[HSE06 hybrid DFT] GeS₅Sc₆ in C2/m, substitutional P impurity at the S site (site 3 of 3), 1/20 substitution: substitution energy = 0.31 eV